{"formula": "the reaction MoO2Cl2* → MoO2Cl* + Cl* on Mo(110) precovered with 7.1 CO per nm²", "case": "1.12 nm² cell", "xc": "harmonic transition-state theory on rev-vdW-DF2", "remark": "this method missed its lab check on clean surfaces' barriers; it may split as it lands; may be too fast, as any rise to the separated fragments isn't counted", "log10 k_fwd (s⁻¹) at 200 °C": 11.6, "log10 k_fwd (s⁻¹) at 300 °C": 11.8, "log10 k_fwd (s⁻¹) at 400 °C": 11.9}